| crystal | space group | case | theory | remark | result |
|---|---|---|---|---|---|
| Ta2Pd | I4/mcm | - | HSE06 | - | density of states within about 0.2 eV of the Fermi level 0.704 states/eV per atom |
| Yb2AgRu3Si4 | C222 | - | PBEsol | - | bulk modulus 139 GPa |
| La2Rh2Sb | Immm | - | PBEsol | - | resistivity at 300 K 53.0 μΩ cm |
| AsBeCs | P6_3/mmc | - | HSE06 | doubtful: it includes the strain energy of another functional's geometry | energy relative to the C2/m structure 113.3 meV/atom |
| AuLuNi4 | F-43m | - | mBEEF | - | density of states within about 0.2 eV of the Fermi level 0.786 states/eV per atom |
| AlAs3Ga3P | Amm2 | +0.75% biaxial strain in the (001) plane | MS-B86bl | - | volume 22.9 Å³ per atom |
| AgIn3P2Se2 | P-4m2 | - | LDA | - | formation energy -0.28 eV per atom |
| CaN2Sn | I-42d | - | PBEsol | - | formation energy -0.51 eV per atom |